Computed values

Bismuth incorporated on the selenium sublattice (Bi_Se) (site 2 of 2) in trigonal RbSe in P31m (1 in 18) was studied in PBEsol+SOC, where its net spin moment of the cell equals 1.022 μB, its largest spin moment on one atom equals 0.283 μB and its largest orbital moment on one atom, in size equals 0.265 μB.